First-principles data

Task: estimate the LAK on r2SCAN geometries result for an O atom (bonded to 3 In and 1 Ga; 3.88 Å from the defect) at an O vacancy holding two H (charge +2; as one H on metal and a hydroxyl; the missing O was bonded to 4 In; nearest metals In at 2.1 Å, In at 2.2 Å, In at 2.3 Å, In at 2.6 Å and In at 3.6 Å) in a-InGaO (In:Ga = 2:1) (remark: such values missed their lab check; a learned potential made the glass).
Answer: ¹⁷O quadrupole coupling constant (C_Q) 1.50 MHz

Q: What does optB88-vdW//rev-vdW-DF2 give for the (102) face of tetragonal molybdenum disilicide (No. 139) (outer planes as cut: Si/Mo/Si/Si at depths of 0.0/0.4/0.9/1.2 Å, axes: 3.2 × 3.2 × 7.9 Å) (remark: not checked against measurements)?
A: The surface formation energy is 2.29 J/m².